DFT results

| crystal | case | functional | remark | upper limit of the stable charge-state range [e] |
|---|---|---|---|---|
| beta-yttrium fluoride | H on the F site (H(F)), on the 8d site with 3 Y + 8 F neighbours at a mean 2.55 Å | DD-RSH-CAM | a further charge may be stable | 2 |